| compound | case | method | remark | hole barrier (interface that the polarization points toward) [eV] |
|---|---|---|---|---|
| shorted FeCAP made of (001)-oriented Pca21 HfO2 and (0001)-oriented, boron-terminated TiB2 electrodes | sharp-interface monodomain model, 8 cation planes, TiB2 (AlB2 prototype) strained to the film's in-plane cell, cubic fluorite reference for P | LDA on r2SCAN+rVV10 geometries | the same calculation in HSE06 missed its lab check | 1.60 |
| short-circuited Pt(111)/HfO2(001)/Pt(111) capacitor with a polar Pca2_1 film | thickness 8 cation planes, fcc-Pt strained in plane to the ferroelectric, atomically sharp interfaces, monodomain, polarization with respect to the cubic fluorite phase | PBEsol in Quantum ESPRESSO on r2SCAN+rVV10 geometries | the same calculation in HSE06 missed its lab check; the electrode is strained by up to 6.2%; an electrode reconstructed | 1.23 |